First-principles data

| crystal | space group | case | theory | remark | work function [eV] | experimental value |
|---|---|---|---|---|---|---|
| Co2PtPd | P4/mmm | (110) surface, 7.5 Å film | r2SCAN | - | 4.9 | - |
| RuAsSe(010) slab | P21/c | d_slab = 9.1 Å | revTPSS | - | 4.6 | - |
| Mo3Nb2Se10 | - | tungsten at the niobium position (W_Nb) (site 2 of 2) in a sheet, 1 of 4 replaced | r2SCAN | - | 5.5 | - |
| AlNiRuMn(110) slab | F-43m | d_slab = 8.2 Å | SOGGA | - | 4.7 | - |
| AuSn | Pnma | (100) surface, 8.7 Å film | r2SCAN | - | 4.4 | - |
| PdY2As2(10-10) slab | P63mc | d_slab = 7.4 Å | PBEsol | - | 3.6 | - |
| K2AuCoO4 | Amm2 | (010) surface, 8.8 Å film | PBEsol | - | 3.0 | - |
| ordered BaSn0.5Ge0.5(010) slab | Amm2 | d_slab = 5.2 Å | PBEsol | - | 2.0 | - |
| Mg3AuAg2 | - | (101) film, about 9 Å thick ({310} on the underlying cubic axes), with Cu for the outermost Ag | r2SCAN | - | 3.6 | - |
| Rh5Y4Sr(110) slab | P4/mmm | d_slab = 4.8 Å | HSE06 | - | 3.1 | - |
| BaCa | P4/nmm | (100) surface, 14.0 Å film | r2SCAN+SOC | - | 2.5 | - |
| Cu2AgCo3(11-20) slab | P3m1 | d_slab = 7.7 Å | r2SCAN | doubtful: the cells may differ in a second way, such as a distortion that only some of them made, so their differences needn't come from the stated change | 4.3 | - |
| Fe7Si(100) slab | I4/mmm | d_slab = 5.9 Å | r2SCAN | - | 4.8 | - |
| CuAuYMg(110) slab | F-43m | d_slab = 9.5 Å | r2SCAN+D3(BJ) | - | 3.3 | - |
| Ni2Co3Fe2(11-20) slab | R3m | d_slab = 6.2 Å | r2SCAN+rVV10 | - | 4.2 | - |
| Y2SbTe | P4/mmm | (110) surface, 18.3 Å film | HSE06 | doubtful | 3.2 | - |
| ZnAuNi2 | - | (100) slab, film thickness ~8 Å, plane indexed on the ordered lattice, Ag replacing the outermost Au atoms | PBEsol | doubtful: the cells may differ in a second way, such as a distortion that only some of them made, so their differences needn't come from the stated change | 4.8 | - |
| Bi2CoLa4(100) slab | I4/mmm | d_slab = 12.4 Å | HISS | - | 2.9 | - |
| Au4PdSc(010) slab | C2/m | d_slab = 4.3 Å | r2SCAN+D3(BJ)-ATM | - | 5.0 | - |
| RuAs3(001) slab | P-1 | d_slab = 3.9 Å | r2SCAN | - | 4.9 | - |
| Ti2InN | P63/mmc | (10-10) surface, 10.6 Å film | r2SCAN+SOC | - | 3.7 | - |
| NiZr2Si2(010) slab | C2/m | d_slab = 5.8 Å | r2SCAN | - | 4.1 | - |
| W3Mo2Ni | Amm2 | (010) surface, 9.7 Å film | r2SCAN | - | 4.2 | - |
| HfWS4 | P21 | (100) surface, 16.9 Å film | PBEsol | - | 4.9 | - |
| MoRuGe | - | (11-20) film, about 8 Å thick (on the ordered crystal's own axes), with W for the outermost Ru | LDA | - | 5.1 | - |
| AuPd2Pt(11-20) slab | R-3m | d_slab = 11.1 Å | r2SCAN | - | 4.9 | - |
| Ta2HfSe6 | C2/m | 2D form, 2 ML | TM | - | 4.9 | - |
| PdIrHf2(010) slab | Cmcm | d_slab = 9.6 Å | PBEsol | - | 3.9 | - |
| HgSnS2(100) slab | P-1 | d_slab = 11.2 Å | PBEsol | - | 5.2 | - |
| GaSb(100) slab | I-4m2 | d_slab = 8.2 Å | HSEsol | - | 4.5 | GaSb (F-43m): work function = 4 eV (single crystal, (100) face, p-type) |
| FeIn2Se4 | I-42m | (101) surface, 10.3 Å film | PBEsol | - | 4.8 | - |
| SnRh3(10-10) slab | P63/mmc | d_slab = 9.6 Å | r2SCAN | - | 4.7 | - |